According to DFT (PBEsol), cinnabar-type HgSe has a frequency of the lowest Γ-point optical mode (negative values denote imaginary frequencies) of 25.63 cm-1.